Computed values

MACE-MPA-0 (machine-learned potential) gives Co2AlSi [Fm-3m] (+0.8% biaxial strain in the (110) plane) an energy relative to the unstrained structure of 1.746 meV per atom and an average of the two in-plane principal stresses (tension taken as positive) of 3.143 GPa.